HSE predicts that Sr2CdSeO6 (space group Fm-3m) (on the lattice of Ba2CdSeO6) has an avg. NN distance rNN of 2.074 Å and a mean distance between the strontium site and the 12 closest atoms of 2.896 Å.
r²SCAN predicts that Ca4ZnS5 (space group R-3m) (on the lattice of Ca4ZnSe5) has an avg. NN distance rNN of 2.893 Å and a mean distance between the sulfur site and the 6 closest atoms of 2.912 Å.